Simulation summary

When the (010) face of cobalt nickel silicide (CoNi7Si8) (space group P-1) (NM calculation) is calculated with DFT-r2SCAN, the surface energy is 2.01 J/m². We ran DFT-r2SCAN on intermetallic Fe3Pd4Cu (space group P4/mmm) and found that its density is 10.03 g/cm³, its energy above competing phases is 23 meV/atom, its cohesive energy is 4.41 eV/atom and its states at Fermi level is 0.59 per eV per atom. We ran r²SCAN+rVV10 on the (11-20) surface of Pb4GeTeS4 (space group R3m) and found that its surface energy is 0.55 J/m². We ran r²SCAN+D4 on the (001) face of bismuth selenide (BiSe2) (space group C2/m) and found that its surface energy is 0.23 J/m². We ran the study of adsorption in the RPA (on RPBE's orbitals and structures) on an intermetallic Tc3Pd(0001) slab (space group P6_3/mmc) and found that its energy of CO on one atom less that at its best other site, in the RPA is 0.02 eV. When the (11-21) face of nickel arsenide (Ni2As) (space group P-62m) (NM calculation) is calculated with DFT-r2SCAN, the surface energy is 0.92 J/m². We ran r²SCAN+rVV10 on strontium lanthanum gallium oxide (Sr2LaGa11O20) (space group Cm) and found that its volume is 12.5 Å³ per atom. When Ga4Sb2O9 (space group Pbam) is calculated with DFT-r2SCAN, the formation energy is -1.86 eV per atom. When the (110) face of iron nickel boride (Fe2NiB) (space group Pnma) is calculated with DFT-r2SCAN, the work function is 4.62 eV. When cobalt silicide (Co8Si) (space group I4/mmm) is calculated with DFT-r2SCAN, the net magnetic moment is 1.54 μB per atom. We ran the study of adsorption in HSE06 (starting from r²SCAN's structures) on the (110) face of zirconium nitride (Zr2N) (space group P4_2/mnm) and found that its adsorption energy of CO by HSE06 is -2.355 eV. When Ga4PbSb2Te (space group I-42m) is calculated with HSE06+D3, the calculated band gap is 0.46 eV. When Ca3MgSn2O8 (space group C2/c) is calculated with DFT-r2SCAN, the net magnetic moment is 0.00 μB per atom. We ran r²SCAN+U on NaCa4Ti4NbSi5O25 (space group P1) and found that its bulk modulus is 126 GPa. When an intermetallic ZrCoGa5(102) slab (space group P4/mmm) (NM calculation) is calculated with r²SCAN+rVV10, the surface energy is 1.45 J/m². When an intermetallic V6FeAl(210) slab (space group Pm-3) is calculated with DFT-r2SCAN, the surface energy is 2.59 J/m².